Crystal & Symmetry & Theory & Average volume per atom [Å3/atom] \\
\hline
Al3GaP4 & P-43m & PBEsol+D3(BJ) & 20.1 \\